DFT results

compound; symmetry; system; experiment; functional; remark; result
monoclinic Sc₈P₃I₃; C2/m; -1% uniaxial strain along [001]; -; vdW-DF2; -; average DOS within approximately ±0.4 eV of the Fermi level 0.836 states/eV per atom
CuAu-I-type MnPd; -; +1.5% shear strain between [100] and [001]; unstrained MnPd (CuAuI type, P4/mmm): ordered moment = 4.4 μB (for Mn, 298 K, neutron diffraction); SCAN; -; "average DOS within approximately ±0.4 eV of the Fermi level 0.338 states/eV per atom; largest atomic spin magnetic moment 4.123 μ_B"
Al8C3Sn3; C2/m; -; -; DFT (PBE); doubtful; average DOS within approximately ±0.4 eV of the Fermi level 0.250 states/eV per atom
Ta2CN; Pmmm; -; -; WC; -; average DOS within approximately ±0.4 eV of the Fermi level 0.365 states/eV per atom
Ti3W3Al2C4; P3m1; -; -; DFT (PBEsol); -; average DOS within approximately ±0.4 eV of the Fermi level 0.392 states/eV per atom
Co3Ni5Si8; Pm; +1% uniaxial strain along [001]; -; DFT (PBE); -; "average DOS within approximately ±0.4 eV of the Fermi level 0.345 states/eV per atom; strain energy per atom 0.480 meV per atom; uniaxial normal stress (compression negative) 1.515 GPa"
hexagonal tantalum niobium vanadium nitride (Ta₃Nb₂VN₆); P6̄; +1% uniaxial strain along [0001]; -; DFT (PBEsol); -; "average DOS within approximately ±0.4 eV of the Fermi level 0.169 states/eV per atom; strain energy per atom 2.041 meV per atom; uniaxial normal stress (compression negative) 5.831 GPa"
trigonal Sc₂Bi₂AsCl; P3m1; on the lattice of Lu2Bi2AsCl; -; PBE+D3(BJ); -; average DOS within approximately ±0.4 eV of the Fermi level 0.774 states/eV per atom